Simulation summary

We ran transition-state theory on optB88-vdW//r2SCAN+rVV10 on 1-octanethiol adsorbed on methylated amorphous SiO2 (a model of SiOCH), with 2.8 Si-CH3 and 1.4 OH per nm² (2.90 nm² cell) (remark: not checked against measurements; one patch of a glass that a learned potential made; the slab may have a lower form) and found that its Arrhenius activation energy of molecular desorption (250 °C) is 1.03 eV, its log10 of the rate constant of molecular desorption in s⁻¹ (150 °C) is 6.5, its log10 of the rate constant of molecular desorption in s⁻¹ (250 °C) is 8.8, its log10 of the rate constant of molecular desorption in s⁻¹ (350 °C) is 10.4 and its log10 of the rate constant of molecular desorption in s⁻¹ (450 °C) is 11.5.